crystal & symmetry & theory & remark & result \\
\hline
rhombohedral CdAlAsSe & R3m & r2SCAN+rVV10 and r2SCAN & signs depend on the cell's orientation & piezoelectric stress coefficient (e15) -0.05 C/m²; piezoelectric stress coefficient (e22) -0.07 C/m²; piezoelectric stress coefficient (e31) -0.04 C/m²; piezoelectric stress coefficient (e33) 0.23 C/m² \\
monoclinic Ag$_{2}$Al$_{2}$TeSe$_{3}$ & C2 & r2SCAN+rVV10 and r2SCAN & signs depend on the cell's orientation & piezoelectric stress coefficient (e34) -0.16 C/m²; piezoelectric stress coefficient (e36) -0.17 C/m² \\